A sheet of GeSeTe (space group P2_1/m, no. 11) (number of layers: 2) was studied in optPBE-vdW, where its calculated bandgap energy equals 0.0 eV.